First-principles data

Crystal & System & Functional & Remark & Result \\
\hline
amorphous Si3N4 with 4.3 NH2 and 4.3 NH per nm² & reaction N-H* + Ti(NMe2)4 → N-Ti(NMe2)3* + HNMe2 (Ti(NMe2)4 = tetrakis(dimethylamido)titanium) at a full inhibitor layer of acetylacetone (enol) (bound by Hacac + NH2* → C5H7O2* + NH3; 3.4 per nm²), less one molecule per cell,, 1.16 nm² cell, gas at 10 Pa & transition-state theory on optB88-vdW//r2SCAN+rVV10 & not checked against measurements; a higher saddle may lie on the way; from a constrained structure, not a true saddle; its edge-sharing tetrahedra may be unusually reactive; one patch of a glass that a learned potential made; the slab has a lower form; with estimated vibrations & base-10 logarithm of the per-site net rate in s⁻¹ at 150 °C, assuming no competing reactions -26.0; base-10 logarithm of the per-site net rate in s⁻¹ at 250 °C, assuming no competing reactions -21.8; base-10 logarithm of the per-site net rate in s⁻¹ at 350 °C, assuming no competing reactions -18.9 \\
clean cobalt (0001) surface & reaction C6H6N* + H2 → aniline + H* at a full inhibitor layer of aniline (bound by aniline → C6H6N* + ½ H2; 2.0 per nm²), A = 1.47 nm², P = 10 Pa & transition-state theory on r2SCAN+rVV10 & this method missed its lab check on layers' densities and losses; the loss may only thin the layer & base-10 logarithm of the per-site net rate in s⁻¹ at 150 °C, assuming no competing reactions -2.0; base-10 logarithm of the per-site net rate in s⁻¹ at 250 °C, assuming no competing reactions -1.2; base-10 logarithm of the per-site net rate in s⁻¹ at 350 °C, assuming no competing reactions -0.6; base-10 logarithm of the per-site net rate in s⁻¹ at 450 °C, assuming no competing reactions -0.2 \\
clean copper (111) surface & reaction [C2H5S]* + HfCp(NMe2)3 → NMe2* + [C2H5S]Hf(C5H5)(NMe2)2 (HfCp(NMe2)3 = (cyclopentadienyl)tris(dimethylamido)hafnium) at a full inhibitor layer of ethanethiol (bound by EtSH → C2H5S* + ½ H2; 6.1 per nm²), A = 1.48 nm², P = 10 Pa & transition-state theory on optB88-vdW//r2SCAN+rVV10 & not checked against measurements; a higher saddle may lie on the way; a surface atom is drawn up, over an unknown barrier; an inhibitor lifts off the surface, over an unknown barrier; an unconfirmed saddle; the separated products may be too high; with estimated vibrations & base-10 logarithm of the per-site net rate in s⁻¹ at 150 °C, assuming no competing reactions -24.5; base-10 logarithm of the per-site net rate in s⁻¹ at 250 °C, assuming no competing reactions -20.8; base-10 logarithm of the per-site net rate in s⁻¹ at 350 °C, assuming no competing reactions -18.4 \\
non-crystalline Ta2O5 with 4.7 surface OH groups per square nanometer & reaction O-H* + MoO2(acac)2 → O-MoO(OH)(acac)2* (MoO2(acac)2 = bis(acetylacetonato)dioxomolybdenum), A = 1.27 nm², P = 10 Pa & transition-state theory on rev-vdW-DF2//r2SCAN+rVV10 & this method missed its lab check on sticking probabilities; one patch of a glass that a learned potential made; the product can fall back, so it assumes a further step that takes 1 s; the slab has a lower form; with estimated vibrations & base-10 logarithm of the per-site net rate in s⁻¹ at 150 °C, assuming no competing reactions -10.3; base-10 logarithm of the per-site net rate in s⁻¹ at 250 °C, assuming no competing reactions -10.9; base-10 logarithm of the per-site net rate in s⁻¹ at 350 °C, assuming no competing reactions -12.1; base-10 logarithm of the per-site net rate in s⁻¹ at 450 °C, assuming no competing reactions -12.9 \\
non-crystalline Al2O3 with 7.2 surface OH groups per square nanometer & reaction [C2H3O2]* + MoO2Br2 → Br* + [C2H3O2]MoO2Br* at a full inhibitor layer of acetic acid (bound by AcOH + OH* → C2H3O2* + H2O; 5.4 per nm²), A = 1.11 nm², P = 10 Pa & transition-state theory on optB88-vdW//r2SCAN+rVV10 & not checked against measurements; a chelated product may be lower; from a constrained structure, not a true saddle; includes a rearrangement of the surface; one patch of a glass that a learned potential made; other bonds change too; the product can fall back, so it assumes a further step that takes 1 s; the reference layer relaxed to a lower form; the slab has a lower form; with estimated vibrations & base-10 logarithm of the per-site net rate in s⁻¹ at 250 °C, assuming no competing reactions -15.7; base-10 logarithm of the per-site net rate in s⁻¹ at 400 °C, assuming no competing reactions -15.3; base-10 logarithm of the per-site net rate in s⁻¹ at 550 °C, assuming no competing reactions -15.0 \\
amorphous HfO2 with 6.7 OH per nm² & reaction O-H* + Hf(NMe2)4 → O-Hf(NMe2)3* + HNMe2 (Hf(NMe2)4 = tetrakis(dimethylamido)hafnium) at a full inhibitor layer of hexanethiol (bound by HexSH + OH* → C6H13S* + H2O; 4.2 per nm²), less one molecule per cell,, 1.19 nm² cell, gas at 10 Pa & transition-state theory on rev-vdW-DF2//r2SCAN+rVV10 & not checked against measurements; an unconfirmed saddle; one patch of a glass that a learned potential made; the separated products may be too high; with estimated vibrations & base-10 logarithm of the per-site net rate in s⁻¹ at 150 °C, assuming no competing reactions -16.8; base-10 logarithm of the per-site net rate in s⁻¹ at 250 °C, assuming no competing reactions -15.0; base-10 logarithm of the per-site net rate in s⁻¹ at 350 °C, assuming no competing reactions -13.7 \\
clean platinum (111) surface & reaction Hf(NMe2)4 → C8H23HfN4* + H* (by C-H scission; Hf(NMe2)4 = tetrakis(dimethylamido)hafnium) at a full inhibitor layer of bis(dimethylamino)dimethylsilane (bound by SiMe2(NMe2)2 → SiC6H17N2* + ½ H2; 1.2 per nm²), less one molecule per cell,, A = 1.67 nm², P = 10 Pa & transition-state theory on optB88-vdW//r2SCAN+rVV10 & not checked against measurements; assumes that the H is carried off; with estimated vibrations & base-10 logarithm of the per-site net rate in s⁻¹ at 150 °C, assuming no competing reactions 0.2; base-10 logarithm of the per-site net rate in s⁻¹ at 250 °C, assuming no competing reactions 2.6; base-10 logarithm of the per-site net rate in s⁻¹ at 350 °C, assuming no competing reactions 3.9 \\
bare Ru(0001) & reaction [C2H3O2]* + HfI4 → I* + [C2H3O2]HfI3* at a full inhibitor layer of acetic acid (bound by AcOH → C2H3O2* + ½ H2; 7.6 per nm²), less one molecule per cell,, 1.57 nm² cell, gas at 10 Pa & transition-state theory on rev-vdW-DF2//r2SCAN+rVV10 & not checked against measurements; a higher saddle may lie on the way; from a constrained structure, not a true saddle; the top may be a constrained point on the way into the layer; with estimated vibrations & base-10 logarithm of the per-site net rate in s⁻¹ at 150 °C, assuming no competing reactions -5.4; base-10 logarithm of the per-site net rate in s⁻¹ at 250 °C, assuming no competing reactions -4.6; base-10 logarithm of the per-site net rate in s⁻¹ at 350 °C, assuming no competing reactions -4.0 \\
amorphous SiO2 with 4.1 OH per nm² & reaction O-H* + MoF6 → O-MoF5* + HF at a full inhibitor layer of acetic acid (bound by AcOH + OH* → C2H3O2* + H2O; 3.4 per nm²), 1.45 nm² cell, gas at 10 Pa & transition-state theory on optB88-vdW//r2SCAN+rVV10 & not checked against measurements; one patch of a glass that a learned potential made; the slab has a lower form; with estimated vibrations & base-10 logarithm of the per-site net rate in s⁻¹ at 250 °C, assuming no competing reactions -17.7; base-10 logarithm of the per-site net rate in s⁻¹ at 400 °C, assuming no competing reactions -14.0; base-10 logarithm of the per-site net rate in s⁻¹ at 550 °C, assuming no competing reactions -11.7 \\
bare Mo(110) & reaction MeSH → SMe* + H* (by S-H scission; MeSH = methanethiol), 1.12 nm² cell, gas at 10 Pa & transition-state theory on r2SCAN+rVV10 & this method missed its lab check on sticking probabilities; with estimated vibrations & base-10 logarithm of the per-site net rate in s⁻¹ at 150 °C, assuming no competing reactions 4.6; base-10 logarithm of the per-site net rate in s⁻¹ at 250 °C, assuming no competing reactions 4.5; base-10 logarithm of the per-site net rate in s⁻¹ at 350 °C, assuming no competing reactions 4.5; base-10 logarithm of the per-site net rate in s⁻¹ at 450 °C, assuming no competing reactions 4.5 \\
amorphous WO3 with 4.1 OH/nm² (model of the native oxide on W) & reaction O-H* + Hf(OtBu)4 → O-Hf(OtBu)3* + tBuOH (Hf(OtBu)4 = tetrakis(tert-butoxo)hafnium), A = 1.46 nm², P = 10 Pa & transition-state theory on HSE06-D3(BJ)//r2SCAN+rVV10 & r2SCAN+rVV10 missed its lab check on sticking probabilities; an upper limit; no saddle was found; one patch of a glass that a learned potential made & base-10 logarithm of the per-site net rate in s⁻¹ at 150 °C, assuming no competing reactions 4.1; base-10 logarithm of the per-site net rate in s⁻¹ at 250 °C, assuming no competing reactions 4.0; base-10 logarithm of the per-site net rate in s⁻¹ at 350 °C, assuming no competing reactions 4.0; base-10 logarithm of the per-site net rate in s⁻¹ at 450 °C, assuming no competing reactions 4.0 \\
bare TiN(100) & reaction benzotriazole → C6H5N3* (with its ring open), 1.16 nm² cell, gas at 10 Pa & transition-state theory on rev-vdW-DF2//r2SCAN+rVV10 & this method missed its lab check on sticking probabilities; the product can fall back, so it assumes a further step that takes 1 s & base-10 logarithm of the per-site net rate in s⁻¹ at 150 °C, assuming no competing reactions 4.3; base-10 logarithm of the per-site net rate in s⁻¹ at 250 °C, assuming no competing reactions 2.1; base-10 logarithm of the per-site net rate in s⁻¹ at 350 °C, assuming no competing reactions -0.4; base-10 logarithm of the per-site net rate in s⁻¹ at 450 °C, assuming no competing reactions -2.3 \\
m-ZrO2(-111) hydroxylated with 4.5 bridging OH nm⁻² & reaction O-H* + MoO2Cl2 → O-MoO2Cl* + HCl at a full inhibitor layer of aniline (bound by aniline + OH* → C6H6N* + H2O; 2.3 per nm²), less one molecule per cell,, A = 1.33 nm², P = 10 Pa & transition-state theory on r2SCAN+rVV10 & not checked against measurements; no saddle was found; the products lie above the transition state; with estimated vibrations & base-10 logarithm of the per-site net rate in s⁻¹ at 250 °C, assuming no competing reactions 4.0; base-10 logarithm of the per-site net rate in s⁻¹ at 400 °C, assuming no competing reactions 4.2; base-10 logarithm of the per-site net rate in s⁻¹ at 550 °C, assuming no competing reactions 4.1 \\
bare C54-TiSi2(001) & reaction Hf(NMe2)4 → C8H23HfN4* + H* (by C-H scission; Hf(NMe2)4 = tetrakis(dimethylamido)hafnium) at a full inhibitor layer of butanal (bound by butanal → C4H7O* + H*; 3.8 per nm²), less one molecule per cell,, 1.57 nm² cell, gas at 10 Pa & transition-state theory on optB88-vdW//r2SCAN+rVV10 & not checked against measurements; a product has no bond to the surface, and might desorb; assumes that the H is carried off; the inhibitors move aside, over an unknown barrier; the slab has a lower form; with estimated vibrations & base-10 logarithm of the per-site net rate in s⁻¹ at 150 °C, assuming no competing reactions -7.6; base-10 logarithm of the per-site net rate in s⁻¹ at 250 °C, assuming no competing reactions -7.0; base-10 logarithm of the per-site net rate in s⁻¹ at 350 °C, assuming no competing reactions -7.0 \\
clean tungsten (110) surface & reaction HfI4 → HfI3* + I* at a full inhibitor layer of pyridine (bound by pyridine → C5H4N* + ½ H2; 4.7 per nm²), less one molecule per cell,, A = 1.48 nm², P = 10 Pa & transition-state theory on optB88-vdW//r2SCAN+rVV10 & not checked against measurements; from a constrained structure, not a true saddle; the inhibitors move aside, over an unknown barrier; the rate leaves out the wait in a deeper state, so may be far too fast; the top may be a constrained point on the way into the layer; with estimated vibrations & base-10 logarithm of the per-site net rate in s⁻¹ at 150 °C, assuming no competing reactions 4.0; base-10 logarithm of the per-site net rate in s⁻¹ at 250 °C, assuming no competing reactions 3.3; base-10 logarithm of the per-site net rate in s⁻¹ at 350 °C, assuming no competing reactions 0.7 \\